First-principles data

Calculations on InxGa1−xAs (x = 0.4375)/AlAs1−xSbx (x = 0.5) (substrate: InP(110)) with HSE06 + SOC yield a conduction-band edge of the second layer above that of the first layer of 0.871 eV, a valence-band edge of the first layer above that of the second layer of 0.048 eV, a calculated Eg(first layer) of 0.601 eV and a calculated Eg(second layer) of 1.520 eV.
With HSE06 + SOC, we obtain for Si1−xGex (x = 0.21875)/Si1−xGex (x = 0.625) (substrate: Si(110)) a conduction-band edge of the second layer above that of the first layer of 0.074 eV, a valence-band edge of the first layer above that of the second layer of -0.437 eV, a calculated Eg(first layer) of 0.938 eV and a calculated Eg(second layer) of 0.575 eV.